Computed values

## lithium gallium manganese oxide (LiGaMn2O6) [R3, #146], magnetic moments reversed on every other (0001) plane
HSE06 results
theoretical bandgap: 2.83 eV

## AsB2N [P-4m2, #115]
r2SCAN results
bulk elastic modulus: 216 GPa

## silyl chloride [Cmc21, #36]
LDA results
effective mass of electrons: 0.68 m_e

## BeGeTe4Tl2 [Fmm2, #42]
HSEsol results
theoretical bandgap: 0.19 eV

## ZrTi2MoZn2 intermetallic [Cmmm, #65], uniaxial [001] strain of -3%
r2SCAN results
density of states within about 0.2 eV of the Fermi energy: 0.845 states/eV per atom
strain energy per atom: 4.880 meV atom⁻¹
σ (uniaxial, tension positive): -3.166 GPa

## Ag2SiS3 [Cmc21]
mBJ results
m_h* (harmonic average over directions): 1.102 m_e

## calcium zirconium trioxide [P4/mbm, #127]
N12-SX results
theoretical bandgap: 5.08 eV

## CuZnGaSe3 [Cm], Cm order with 57% unlike pairs
r2SCAN results
total energy with respect to the Cm configuration with 71% unlike-atom pairs: 30.20 meV atom⁻¹

## strontium lanthanum tin oxide (SrLa2SnO6) [R-3, #148]
LAK results
volume per atom: 16.0 A^3/atom

## GaSb2Se [R3m]
PBEsol results
volume per atom: 25.4 A^3/atom

## TiCo6Pt5 [Cmmm]
AM05 results
net magnetic moment μ: 0.84 μ_B/atom

## hafnium sulfide (Hf5S4) [I4/m, #87]
PET-OMat-S (machine-learned potential) results
volume per atom: 19.4 A^3/atom